Computed values

At the r²SCAN with spin–orbit coupling level, holes in AgNO2 in Imm2 (remark: The undoped crystal's own electrons and holes change the coefficient by 10 μV/K or more up to 10¹⁸ per cm³ at 900 K, and the second set's often at heavier doping and lower temperature too. Those values hang on the gap, and on giving electrons and holes the same relaxation time. r2SCAN usually makes a gap too narrow. HSE06 gives these bands a gap of 2.65 eV) shows a peak thermoelectric power factor per relaxation time at 300 K of 17 ×10¹⁰ W/(m K² s), a peak thermoelectric power factor per relaxation time at 600 K of 49 ×10¹⁰ W/(m K² s) and a peak thermoelectric power factor per relaxation time at 900 K of 74 ×10¹⁰ W/(m K² s). According to HSE06 with spin–orbit coupling, conduction electrons in K2AuBi in Cmcm, No. 63 has a peak thermoelectric power factor per relaxation time at 300 K for a thermopower magnitude of 100 μV/K or more of 3.8 ×10¹⁰ W/(m K² s) and a peak thermoelectric power factor per relaxation time at 600 K for a thermopower magnitude of 100 μV/K or more of 23 ×10¹⁰ W/(m K² s). According to r²SCAN with spin–orbit coupling, holes in Sr2LaGaO5 in Fmmm, No. 69 has a peak thermoelectric power factor per relaxation time at 300 K of 14 ×10¹⁰ W/(m K² s), a peak thermoelectric power factor per relaxation time at 600 K of 38 ×10¹⁰ W/(m K² s) and a peak thermoelectric power factor per relaxation time at 900 K of 54 ×10¹⁰ W/(m K² s). According to HSE06 with spin–orbit coupling, conduction electrons in SnC2O4 in C2/c, No. 15 has a peak thermoelectric power factor per relaxation time at 300 K of 12 ×10¹⁰ W/(m K² s), a peak thermoelectric power factor per relaxation time at 600 K of 16 ×10¹⁰ W/(m K² s) and a peak thermoelectric power factor per relaxation time at 900 K of 15 ×10¹⁰ W/(m K² s).